{"compound": "the Σ27 (115)[1-10] symmetric tilt grain boundary in fcc Cu", "method": "DFT-r2SCAN", "remark": "may depend on the cell's size", "min. Cu-Cu interatomic distance, d_min [Å]": 2.41}